| formula | case | method | remark | O 1s binding energy shift without final-state effects, relative to the O average in the defect-free film [eV] | initial-state O 1s core-level binding energy shift relative to the same atom in the defect-free structure [eV] |
|---|---|---|---|---|---|
| a-In–Ga–Zn–O with cation ratio In:Ga:Zn = 1:3:6 | O atom (bonded to 2 In and 1 Zn; to 2 In and 2 Zn without the defect; 3.93 Å from the defect) at an O vacancy holding one H (charge -1; as H on metal; the missing O was bonded to 1 In, 1 Ga and 2 Zn; nearest metals Zn at 1.6 Å, Zn at 1.8 Å, Ga at 2.2 Å, In at 2.3 Å and Zn at 2.6 Å) | r2SCAN | not checked against measurements; a learned potential made the glass; it may ionize in a larger cell; metals trap two of the electrons, and in HSE06 such forms are almost never as stable as charge +1; without the cell's charged background, about 0.2 eV higher per unit of positive charge; with the core hole its sign may differ | -0.53 | -0.17 |
| amorphous In-Ga mixed oxide with a molar In-to-Ga ratio of 2:1 | O atom (bonded to 1 In and 2 Ga; 3.59 Å from the defect) at an O vacancy (charge +2; the missing O was bonded to 2 In and 1 Ga; nearest metals Ga at 2.0 Å, In at 2.3 Å, In at 2.6 Å, Ga at 2.9 Å and Ga at 3.7 Å) | r2SCAN | not checked against measurements; a learned potential made the glass; without the cell's charged background, about 0.2 eV higher per unit of positive charge; with the core hole its sign may differ | 0.12 | 0.38 |
| amorphous Ga2O3 (a-Ga2O3) | O atom (bonded to 3 Ga; 3.81 Å from the defect) at an O vacancy (charge 0; the missing O was bonded to 3 Ga; nearest metals Ga at 1.4 Å, Ga at 1.7 Å, Ga at 2.5 Å, Ga at 3.3 Å and Ga at 3.4 Å) | r2SCAN | not checked against measurements; a learned potential made the glass; with the core hole its sign may differ | -0.15 | -0.12 |
| a-In–Ga–Zn–O with cation ratio In:Ga:Zn = 2:3:1 | O atom (bonded to 3 Ga; 3.78 Å from the defect) at interstitial H (charge -1; as a hydroxyl; nearest metals Ga at 2.4 Å, Zn at 2.6 Å, In at 2.8 Å, Ga at 3.0 Å and Ga at 3.1 Å) | r2SCAN | not checked against measurements; a learned potential made the glass; metals trap two of the electrons, and in HSE06 such forms are almost never as stable as charge +1; includes a lasting rearrangement of the glass; without the cell's charged background, about 0.2 eV higher per unit of positive charge; with the core hole its sign may differ | 0.29 | -0.18 |
| amorphous In-Zn mixed oxide with a molar In-to-Zn ratio of 2:1 | O atom (bonded to 3 In and 1 Zn; 3.24 Å from the defect) at an O vacancy holding two H (charge +2; as one H on metal and a hydroxyl; the missing O was bonded to 4 In; nearest metals In at 2.1 Å, In at 2.3 Å, In at 2.3 Å, In at 2.7 Å and Zn at 3.7 Å) | r2SCAN | not checked against measurements; a learned potential made the glass; without the cell's charged background, about 0.2 eV higher per unit of positive charge; with the core hole its sign may differ | -0.33 | 0.05 |
| amorphous In-Ga mixed oxide with a molar In-to-Ga ratio of 1:5 | O atom (of a hydroxyl; neighbours Ga at 1.98 Å (which has 6 O), In at 2.23 Å (7 O); H at 0.964 Å; 0.96 Å from the defect) at interstitial H (charge -1; as a hydroxyl; nearest metals Ga at 2.6 Å, In at 2.7 Å, Ga at 2.8 Å, Ga at 3.1 Å and Ga at 3.2 Å) | r2SCAN | not checked against measurements; a learned potential made the glass; metals trap two of the electrons, and in HSE06 such forms are almost never as stable as charge +1; includes a lasting rearrangement of the glass; without the cell's charged background, about 0.2 eV higher per unit of positive charge; with the core hole its sign may differ | 0.07 | 1.10 |
| amorphous Ga-Zn mixed oxide with a molar Ga-to-Zn ratio of 1:1 | O atom (bonded to 1 Ga and 2 Zn; to 2 Ga and 2 Zn without the defect; 3.27 Å from the defect) at an O vacancy holding one H (charge +1; as H on metal; the missing O was bonded to 1 Ga and 2 Zn; nearest metals Ga at 1.7 Å, Zn at 2.0 Å, Zn at 2.2 Å, Zn at 2.9 Å and Zn at 3.8 Å) | r2SCAN | not checked against measurements; a learned potential made the glass; without the cell's charged background, about 0.2 eV higher per unit of positive charge; with the core hole its sign may differ | 0.09 | 0.23 |
| amorphous In-Ga-Zn oxide (In:Ga:Zn = 3:2:1) | O atom (bonded to 1 In, 1 Ga and 1 Zn; 3.56 Å from the defect) at an O vacancy (charge 0; the missing O was bonded to 3 In; nearest metals In at 1.9 Å, In at 1.9 Å, In at 2.5 Å, In at 3.0 Å and Ga at 3.4 Å) | r2SCAN | not checked against measurements; a learned potential made the glass; with the core hole its sign may differ | -0.27 | -0.17 |
| amorphous In-Ga-Zn oxide (In:Ga:Zn = 1:3:2) | O atom (bonded to 2 In and 1 Zn; to 2 In and 2 Zn without the defect; 3.78 Å from the defect) at interstitial H (charge +1; as a hydroxyl; nearest metals Ga at 2.3 Å, Zn at 2.4 Å, Zn at 2.4 Å, Ga at 2.7 Å and Zn at 2.7 Å) | r2SCAN | not checked against measurements; a learned potential made the glass; without the cell's charged background, about 0.2 eV higher per unit of positive charge; with the core hole its sign may differ | -0.64 | -0.13 |
| amorphous In-Ga mixed oxide with a molar In-to-Ga ratio of 1:2 | O atom (bonded to 2 In and 2 Ga; to 2 In and 1 Ga without the defect; 3.27 Å from the defect) at interstitial H (charge -1; as H on metal; nearest metals Ga at 1.7 Å, In at 1.9 Å, Ga at 3.0 Å, Ga at 3.3 Å and In at 3.3 Å) | r2SCAN | not checked against measurements; a learned potential made the glass; usually not the lowest form at this charge; without the cell's charged background, about 0.2 eV higher per unit of positive charge; with the core hole its sign may differ | -0.12 | -0.39 |
| amorphous In2O3 (a-In2O3) | O atom (bonded to 3 In; 3.36 Å from the defect) at interstitial H (charge -1; as H on metal; nearest metals In at 1.9 Å, In at 2.0 Å, In at 2.8 Å, In at 3.3 Å and In at 3.6 Å) | r2SCAN | not checked against measurements; a learned potential made the glass; usually not the lowest form at this charge; without the cell's charged background, about 0.2 eV higher per unit of positive charge; with the core hole its sign may differ | -0.23 | -0.03 |
| amorphous In-Ga mixed oxide with a molar In-to-Ga ratio of 3:1 | O atom (bonded to 3 In and 1 Ga; 3.00 Å from the defect) at an O vacancy with one H 2.6 Å away (charge -1; as H on metal; the missing O was bonded to 3 In; the metals nearest to the vacant site are In at 1.6 Å, In at 2.2 Å, In at 2.5 Å, In at 2.8 Å and Ga at 3.0 Å) | r2SCAN | not checked against measurements; a learned potential made the glass; it may ionize in a larger cell; metals trap two of the electrons, and in HSE06 such forms are almost never as stable as charge +1; without the cell's charged background, about 0.2 eV higher per unit of positive charge; with the core hole its sign may differ | 0.02 | 0.13 |
| amorphous InGaZnO4 generated with a cooling rate of 270 K/ps | O atom (bonded to 3 Ga; 3.14 Å from the defect) at interstitial H (charge +1; as a hydroxyl; nearest metals Zn at 2.3 Å, Zn at 2.5 Å, Ga at 2.7 Å, Ga at 3.0 Å and In at 3.0 Å) | r2SCAN | not checked against measurements; a learned potential made the glass; without the cell's charged background, about 0.2 eV higher per unit of positive charge; with the core hole its sign may differ | 0.86 | 0.34 |
| amorphous Ga-Zn mixed oxide with a molar Ga-to-Zn ratio of 2:1 | O atom (bonded to 2 Ga and 1 Zn; 3.94 Å from the defect) at an O vacancy (charge +2; the missing O was bonded to 3 Ga; nearest metals Ga at 2.0 Å, Ga at 2.5 Å, Ga at 3.1 Å, Ga at 3.5 Å and Ga at 3.5 Å) | r2SCAN | not checked against measurements; a learned potential made the glass; without the cell's charged background, about 0.2 eV higher per unit of positive charge; with the core hole its sign may differ | -0.24 | -0.02 |
| amorphous Ga-Zn mixed oxide with a molar Ga-to-Zn ratio of 5:1 | O atom (neighbours Ga at 1.88 Å (which has 5 O), Ga at 1.90 Å (4 O), Ga at 1.98 Å (6 O), Zn at 2.48 Å (4 O); 2.59 Å from the defect) at interstitial H (charge -1; as H on metal; nearest metals Zn at 1.7 Å, Ga at 1.7 Å, Zn at 2.5 Å, Ga at 2.9 Å and Ga at 3.1 Å) | r2SCAN | not checked against measurements; a learned potential made the glass; usually not the lowest form at this charge; without the cell's charged background, about 0.2 eV higher per unit of positive charge; with the core hole its sign may differ | -0.93 | -0.59 |
| a-In–Ga–Zn–O with cation ratio In:Ga:Zn = 1:2:1 | O atom (bonded to 1 In, 1 Ga and 1 Zn; 2.73 Å from the defect) at an O vacancy holding one H (charge -1; as H on metal; the missing O was bonded to 1 In, 1 Ga and 1 Zn; nearest metals Ga at 1.8 Å, Zn at 2.1 Å, In at 2.6 Å, Zn at 3.0 Å and Ga at 3.2 Å) | r2SCAN | not checked against measurements; a learned potential made the glass; it may ionize in a larger cell; metals trap two of the electrons, and in HSE06 such forms are almost never as stable as charge +1; without the cell's charged background, about 0.2 eV higher per unit of positive charge; with the core hole its sign may differ | 0.06 | 0.10 |
| a-In–Ga–Zn–O with cation ratio In:Ga:Zn = 5:1:3 | O atom (bonded to 1 In, 2 Ga and 1 Zn; to 2 Ga and 1 Zn without the defect; 3.12 Å from the defect) at an O vacancy (charge +2; the missing O was bonded to 2 In and 1 Ga; nearest metals In at 1.4 Å, In at 2.5 Å, Zn at 2.9 Å, Ga at 3.0 Å and Zn at 3.3 Å) | r2SCAN | not checked against measurements; a learned potential made the glass; includes a lasting rearrangement of the glass; without the cell's charged background, about 0.2 eV higher per unit of positive charge; with the core hole its sign may differ | 0.97 | 0.26 |
| a-In–Ga–Zn–O with cation ratio In:Ga:Zn = 10:1:1 | O atom (bonded to 3 In and 1 Zn; 2.53 Å from the defect) at an O vacancy (charge +2; the missing O was bonded to 4 In; nearest metals In at 2.1 Å, In at 2.2 Å, In at 2.5 Å, In at 2.6 Å and Zn at 3.4 Å) | r2SCAN | not checked against measurements; a learned potential made the glass; without the cell's charged background, about 0.2 eV higher per unit of positive charge; with the core hole its sign may differ | 0.32 | 0.34 |
| amorphous In-Ga mixed oxide with a molar In-to-Ga ratio of 1:1 | O atom (bonded to 1 In and 2 Ga; to 2 In and 2 Ga without the defect; 3.49 Å from the defect) at an O vacancy (charge +2; the missing O was bonded to 1 In and 2 Ga; nearest metals Ga at 1.8 Å, In at 1.9 Å, Ga at 2.9 Å, Ga at 3.2 Å and In at 3.7 Å) | r2SCAN | not checked against measurements; a learned potential made the glass; without the cell's charged background, about 0.2 eV higher per unit of positive charge; with the core hole its sign may differ | -0.02 | -0.59 |
| amorphous In-Ga-Zn oxide (In:Ga:Zn = 1:1:2) | O atom (bonded to 2 In and 2 Zn; to 2 In and 1 Zn without the defect; 3.90 Å from the defect) at interstitial H (charge +1; as a hydroxyl; nearest metals Zn at 2.4 Å, Zn at 2.6 Å, Zn at 2.8 Å, Ga at 2.9 Å and In at 3.0 Å) | r2SCAN | not checked against measurements; a learned potential made the glass; includes a lasting rearrangement of the glass; without the cell's charged background, about 0.2 eV higher per unit of positive charge; with the core hole its sign may differ | 0.26 | 0.86 |
| amorphous In-Ga-Zn oxide (In:Ga:Zn = 1:4:1) | O atom (bonded to 1 In and 2 Ga; 3.74 Å from the defect) at an O vacancy (charge +2; the missing O was bonded to 3 Ga; nearest metals Ga at 2.4 Å, Ga at 2.7 Å, Ga at 2.9 Å, Ga at 3.3 Å and Ga at 3.5 Å) | r2SCAN | not checked against measurements; a learned potential made the glass; without the cell's charged background, about 0.2 eV higher per unit of positive charge; with the core hole its sign may differ | 0.53 | 0.05 |
| a-In–Ga–Zn–O with cation ratio In:Ga:Zn = 2:1:3 | O atom (bonded to 2 In and 2 Zn; 2.68 Å from the defect) at an O vacancy (charge 0; the missing O was bonded to 2 In and 2 Zn; nearest metals In at 1.6 Å, Zn at 1.8 Å, In at 2.3 Å, Zn at 2.5 Å and Zn at 3.4 Å) | r2SCAN | not checked against measurements; a learned potential made the glass; with the core hole its sign may differ | 0.51 | 0.45 |
| a-In–Ga–Zn–O with cation ratio In:Ga:Zn = 5:1:6 | O atom (neighbours Ga at 1.87 Å (which has 4 O), Zn at 2.01 Å (4 O), Zn at 2.01 Å (3 O), Zn at 2.02 Å (4 O); 2.73 Å from the defect) at interstitial H (charge -1; as H on metal; nearest metals Zn at 1.6 Å, In at 2.6 Å, Zn at 2.7 Å, Ga at 3.1 Å and Zn at 3.1 Å) | r2SCAN | not checked against measurements; a learned potential made the glass; usually not the lowest form at this charge; includes a lasting rearrangement of the glass; without the cell's charged background, about 0.2 eV higher per unit of positive charge; with the core hole its sign may differ | 0.51 | 0.59 |
| amorphous In-Zn mixed oxide with a molar In-to-Zn ratio of 1:5 | O atom (bonded to 1 In and 4 Zn; to 4 Zn without the defect; 3.75 Å from the defect) at an O vacancy holding two H (charge +2; as one H on metal and a hydroxyl; the missing O was bonded to 2 In and 2 Zn; nearest metals Zn at 1.8 Å, In at 2.4 Å, In at 2.4 Å, Zn at 2.8 Å and Zn at 3.6 Å) | r2SCAN | not checked against measurements; a learned potential made the glass; without the cell's charged background, about 0.2 eV higher per unit of positive charge; with the core hole its sign may differ | 0.06 | 0.10 |